compound  symmetry  case  method  remark  computed band gap [eV]  measured
Ba₃ZrTi₂O₉  Amm2, #38  biaxial ε∥ = -0.5%, (001) plane  GGA-PBEsol  -  2.10  -
MnTe (manganese telluride)  P4/nmm, #129  -  DFT-LDA  not the ground state  0.00  MnTe (B8, P63/mmc): optical gap = 1.3 eV
GeSe (germanium selenide)  Pmma, #51  -  HSE06+D3(BJ)  -  0.00  GeSe (orthorhombic, Pnma): band gap = 1.1 eV (indirect)
ordered Cs₀.₅Rb₀.₅H  P4/mmm, #123  (110) plane strained biaxially by +2.4%, remaining dimensions unchanged  GW (G₀W₀@PBE)  -  4.35  -